First-principles data

SiOCH, modeled as methylated amorphous SiO$_2$ with 2.8 Si-CH$_3$ and 1.4 OH per nm², reaction O-H* + Si(nPr)Cl3 → O-Si(nPr)Cl2* + HCl (Si(nPr)Cl3 = trichloro(propyl)silane), A = 1.45 nm² per cell
functional: optB88-vdW//r2SCAN+rVV10
remark: not checked against measurements; one patch of a glass that a learned potential made; the slab may have a lower form
reaction energy (from the separated reactants to the adsorbed products): -1.09 eV
reaction energy (from the separated reactants to the separated products): -0.72 eV
desorption energy of the gaseous product: 0.37 eV

InGaZnO$_4$ (amorphous, low density, 5.24 g/cm³), O atom (bonded to 2 In and 2 Zn; 2.82 Å from the defect) at an O vacancy (charge 0; the missing O was bonded to 1 Ga and 3 Zn; nearest metals Ga at 1.6 Å, Zn at 1.7 Å, Zn at 2.5 Å, Zn at 2.6 Å and Zn at 3.7 Å)
functional: HSE06 on r2SCAN geometries
remark: such values missed their lab check; a learned potential made the glass
quadrupole coupling C_Q of ¹⁷O: 3.69 MHz

clean TiN(100), reaction [C2H5O]* + Ru(dmbd)(CO)3 → [C2H5O]Ru(dmbd)(CO)2* + CO (Ru(dmbd)(CO)3 = tricarbonyl(2,3-dimethylbutadiene)ruthenium) at a full inhibitor layer of ethanol (bound by EtOH → C2H5O* + ½ H2; 6.7 per nm²), less one molecule per cell,, A = 1.78 nm² per cell
functional: r2SCAN+rVV10
remark: not checked against measurements; a higher saddle may lie on the way; an unconfirmed saddle
transition-state energy (relative to the separated reactants): 2.00 eV

H-Ge(100) surface (2×1, 1 H on each dimer atom), etch step (*Ge)2(*GeH)GeF + HF(g) + NH3(g) → (*Ge)2GeF2 + *GeH2 + NH3(g) (HF breaking the Ge-Ge dimer bond, with NH3 as the proton's relay), simulation cell of 1.28 nm²
functional: HSE06-D3(BJ)//r2SCAN+rVV10 with a ωB97M-V cluster correction
remark: r2SCAN+rVV10 missed its lab check on barriers
activation barrier (from the adsorbed state): 0.75 eV
transition-state energy (relative to the separated reactants): -0.22 eV
reverse barrier (from the adsorbed products): 0.70 eV
overall barrier (largest rise from any state to a later one, desorption included): 0.83 eV

bare Ru(0001), triethylaluminium adsorbed on a full inhibitor layer of (dimethylamino)trimethylsilane (bound by SiMe3(NMe2) → SiC5H14N* + ½ H2; 1.9 per nm²), less one molecule per cell,, 1.57 nm² cell
functional: transition-state theory on rev-vdW-DF2//r2SCAN+rVV10
remark: not checked against measurements; with estimated vibrations
Arrhenius activation energy of molecular desorption (250 °C): 2.08 eV
log10 of the rate constant of molecular desorption in s⁻¹ (150 °C): -4.9
log10 of the rate constant of molecular desorption in s⁻¹ (250 °C): -0.1
log10 of the rate constant of molecular desorption in s⁻¹ (350 °C): 3.1

TiO$_2$:Ba,Ta (rutile, 1 Ba_Ti + 2 Ta_Ti in 8 f.u.), minimum-energy configuration among those examined, no residual stress, sp. gr. Cm, rutile parent-cell axes (a ≤ b)
functional: PBEsol on r2SCAN+rVV10 geometries
remark: this method missed its lab check; the rutile cell is probably only metastable; the rutile cell is partly reconstructed
optical permittivity along a: 4.79
optical permittivity along b: 4.79
optical permittivity along c: 5.56

hydrogen-terminated silicon (110) with one Si-H bond per top-layer atom, etch step (*Si)SiH3 + H(g) → *Si• + SiH4(g) (H• breaking the last Si-Si back bond; once the site has reacted with 2 H2), simulation cell of 1.25 nm²
functional: r2SCAN+rVV10
remark: its k-points omit Γ, so the gap may be too wide; may include the relief of strain in an etched pit
highest occupied level of the slab (after the step, with any gaseous product gone, relative to vacuum): -4.91 eV
lowest unoccupied level of the slab (after the step, with any gaseous product gone, relative to vacuum): -3.81 eV

Al(CH$_3$)$_2$BrCl + TiBr$_3$ → Ti(CH$_3$)Br$_3$ + Al(CH$_3$)BrCl reaction with all species adsorbed on Al-terminated Al$_3$Ti(110)
functional: harmonic transition-state theory on RPBE//rev-vdW-DF2
remark: the saddle is only one stage's, and another may be higher; DFT didn't follow the whole path
log10 of the backward rate constant in s⁻¹ (300 °C, per site at unit coverages): 1.1